First-principles data

Q: What does r2SCAN meta-GGA give for a Ga atom (neighbours O at 1.87, 1.91, 1.95, 1.95 and 2.04 Å; nearest metal In at 2.99 Å; 2.52 Å from the defect) at interstitial H (charge +1; as a hydroxyl; nearest metals Ga at 2.4 Å, In at 2.5 Å, Ga at 2.5 Å, In at 2.6 Å and In at 3.3 Å) in amorphous oxide of In and Ga in the atomic ratio 3:1 (remark: not checked against measurements; a learned potential made the glass; without the cell's charged background, about 0.2 eV higher per unit of positive charge; with the core hole its sign may differ)?
A: The initial-state Ga 1s core-level shift (CLS) from the mean Ga binding energy in the defect-free film is -0.03 eV and the ΔEB(Ga 1s, initial state) with respect to the same site in the defect-free cell is 0.29 eV.

Task: estimate the r2SCAN meta-GGA result for a Ga atom (bonded to 4 O; 3.76 Å from the defect) at an O vacancy (charge 0; the missing O was bonded to 2 In and 1 Ga; nearest metals In at 1.9 Å, In at 1.9 Å, Ga at 3.0 Å, In at 3.1 Å and Ga at 3.5 Å) in amorphous InGaZnO4 (a-InGaZnO4) (remark: not checked against measurements; a learned potential made the glass; with the core hole its sign may differ).
Answer: initial-state Ga 1s core-level shift (CLS) from the mean Ga binding energy in the defect-free film 0.27 eV and ΔEB(Ga 1s, initial state) with respect to the same site in the defect-free cell 0.23 eV

Q: What does r2SCAN meta-GGA give for a Ga atom (bonded to 4 O; 3.99 Å from the defect) at an O vacancy (charge +2; the missing O was bonded to 4 Zn; nearest metals Zn at 2.0 Å, Zn at 2.1 Å, Zn at 2.2 Å, Zn at 2.8 Å and Zn at 3.3 Å) in amorphous InGaZnO_x (In/Ga/Zn molar ratio 1/1/4) (remark: not checked against measurements; a learned potential made the glass; without the cell's charged background, about 0.2 eV higher per unit of positive charge; with the core hole its sign may differ)?
A: The initial-state Ga 1s core-level shift (CLS) from the mean Ga binding energy in the defect-free film is -0.07 eV and the ΔEB(Ga 1s, initial state) with respect to the same site in the defect-free cell is -0.19 eV.

Q: What does r2SCAN meta-GGA give for a Ga atom (neighbours O at 1.83, 1.88 and 1.89 Å; H at 1.58 Å; nearest metal Ga at 2.99 Å; 1.58 Å from the defect) at an O vacancy holding two H (charge 0; as two H on metals; the missing O was bonded to 2 Ga and 1 Zn; nearest metals Ga at 1.7 Å, Zn at 2.0 Å, Ga at 2.0 Å, Ga at 3.1 Å and In at 3.4 Å) in amorphous InGaZnO_x (In/Ga/Zn molar ratio 1/3/2) (remark: not checked against measurements; a learned potential made the glass; with the core hole its sign may differ)?
A: The initial-state Ga 1s core-level shift (CLS) from the mean Ga binding energy in the defect-free film is 0.01 eV and the ΔEB(Ga 1s, initial state) with respect to the same site in the defect-free cell is 0.11 eV.

Q: What does r2SCAN meta-GGA give for a Ga atom (neighbours O at 1.85, 1.92, 1.96, 2.04, 2.09 and 2.10 Å; nearest metal Ga at 2.82 Å; 3.77 Å from the defect) at an O vacancy (charge +2; the missing O was bonded to 3 Ga; nearest metals Ga at 1.9 Å, Ga at 2.1 Å, Ga at 2.3 Å, Ga at 3.0 Å and Ga at 3.1 Å) in amorphous Ga2O3 (a-Ga2O3) (remark: not checked against measurements; a learned potential made the glass; includes a lasting rearrangement of the glass; without the cell's charged background, about 0.2 eV higher per unit of positive charge; with the core hole its sign may differ)?
A: The initial-state Ga 1s core-level shift (CLS) from the mean Ga binding energy in the defect-free film is -0.83 eV and the ΔEB(Ga 1s, initial state) with respect to the same site in the defect-free cell is -0.48 eV.

Task: estimate the r2SCAN meta-GGA result for a Ga atom (bonded to 4 O; 2.52 Å from the defect) at interstitial H (charge -1; as a hydroxyl; nearest metals Ga at 2.5 Å, In at 2.5 Å, Ga at 2.5 Å, Ga at 2.8 Å and In at 2.9 Å) in amorphous oxide of In and Ga in the atomic ratio 1:5 (remark: not checked against measurements; a learned potential made the glass; metals trap two of the electrons, and in HSE06 such forms are almost never as stable as charge +1; without the cell's charged background, about 0.2 eV higher per unit of positive charge; with the core hole its sign may differ).
Answer: initial-state Ga 1s core-level shift (CLS) from the mean Ga binding energy in the defect-free film -0.32 eV and ΔEB(Ga 1s, initial state) with respect to the same site in the defect-free cell 0.08 eV

Task: estimate the r2SCAN meta-GGA result for a Ga atom (bonded to 4 O; 3.91 Å from the defect) at interstitial H (charge +1; as a hydroxyl; nearest metals Ga at 2.4 Å, Ga at 2.6 Å, Ga at 2.6 Å, Ga at 2.8 Å and Ga at 3.4 Å) in amorphous oxide of Ga and Zn in the atomic ratio 5:1 (remark: not checked against measurements; a learned potential made the glass; includes a lasting rearrangement of the glass; without the cell's charged background, about 0.2 eV higher per unit of positive charge; with the core hole its sign may differ).
Answer: initial-state Ga 1s core-level shift (CLS) from the mean Ga binding energy in the defect-free film -0.18 eV and ΔEB(Ga 1s, initial state) with respect to the same site in the defect-free cell -0.08 eV

Q: What does r2SCAN meta-GGA give for a Ga atom (bonded to 4 O; to 5 O without the defect; 2.38 Å from the defect) at an O vacancy holding one H (charge +1; as H on metal; the missing O was bonded to 2 In and 2 Ga; nearest metals Ga at 2.1 Å, In at 2.2 Å, In at 2.2 Å, Ga at 2.4 Å and In at 3.5 Å) in amorphous In-Ga-Zn oxide (In:Ga:Zn = 3:2:1) (remark: not checked against measurements; a learned potential made the glass; without the cell's charged background, about 0.2 eV higher per unit of positive charge; with the core hole its sign may differ)?
A: The initial-state Ga 1s core-level shift (CLS) from the mean Ga binding energy in the defect-free film is 0.15 eV and the ΔEB(Ga 1s, initial state) with respect to the same site in the defect-free cell is 0.18 eV.

Task: estimate the r2SCAN meta-GGA result for a Ga atom (bonded to 6 O; 2.48 Å from the defect) at interstitial H (charge -1; as a hydroxyl; nearest metals In at 2.4 Å, Ga at 2.5 Å, In at 2.5 Å, In at 2.7 Å and Ga at 3.0 Å) in amorphous oxide of In and Ga in the atomic ratio 1:1 (remark: not checked against measurements; a learned potential made the glass; metals trap two of the electrons, and in HSE06 such forms are almost never as stable as charge +1; includes a lasting rearrangement of the glass; without the cell's charged background, about 0.2 eV higher per unit of positive charge; with the core hole its sign may differ).
Answer: initial-state Ga 1s core-level shift (CLS) from the mean Ga binding energy in the defect-free film -0.32 eV and ΔEB(Ga 1s, initial state) with respect to the same site in the defect-free cell -0.10 eV

Q: What does r2SCAN meta-GGA give for a Ga atom (bonded to 4 O; 3.75 Å from the defect) at an O vacancy (charge +2; the missing O was bonded to 4 In; nearest metals In at 2.3 Å, In at 2.3 Å, In at 2.5 Å, In at 2.6 Å and Ga at 3.7 Å) in amorphous InGaZnO_x (In/Ga/Zn molar ratio 4/1/1) (remark: not checked against measurements; a learned potential made the glass; without the cell's charged background, about 0.2 eV higher per unit of positive charge; with the core hole its sign may differ)?
A: The initial-state Ga 1s core-level shift (CLS) from the mean Ga binding energy in the defect-free film is 0.07 eV and the ΔEB(Ga 1s, initial state) with respect to the same site in the defect-free cell is 0.20 eV.

Q: What does r2SCAN meta-GGA give for a Ga atom (neighbours O at 1.90, 1.92, 1.96 and 1.99 Å; H at 1.74 Å; nearest metal In at 3.07 Å; 1.74 Å from the defect) at an O vacancy holding one H (charge +1; as H on metal; the missing O was bonded to 3 In and 1 Ga; nearest metals Ga at 1.8 Å, In at 2.2 Å, In at 2.3 Å, In at 2.3 Å and In at 3.4 Å) in amorphous InGaZnO_x (In/Ga/Zn molar ratio 5/1/3) (remark: not checked against measurements; a learned potential made the glass; without the cell's charged background, about 0.2 eV higher per unit of positive charge; with the core hole its sign may differ)?
A: The initial-state Ga 1s core-level shift (CLS) from the mean Ga binding energy in the defect-free film is 0.42 eV and the ΔEB(Ga 1s, initial state) with respect to the same site in the defect-free cell is 0.36 eV.

Task: estimate the r2SCAN meta-GGA result for a Ga atom (bonded to 4 O; 3.43 Å from the defect) at an O vacancy holding one H (charge +1; as H on metal; the missing O was bonded to 1 In, 2 Ga and 1 Zn; nearest metals Ga at 2.0 Å, Ga at 2.2 Å, Zn at 2.2 Å, In at 2.6 Å and Ga at 2.9 Å) in amorphous InGaZnO_x (In/Ga/Zn molar ratio 2/3/1) (remark: not checked against measurements; a learned potential made the glass; includes a lasting rearrangement of the glass; without the cell's charged background, about 0.2 eV higher per unit of positive charge; with the core hole its sign may differ).
Answer: initial-state Ga 1s core-level shift (CLS) from the mean Ga binding energy in the defect-free film -0.14 eV and ΔEB(Ga 1s, initial state) with respect to the same site in the defect-free cell 0.15 eV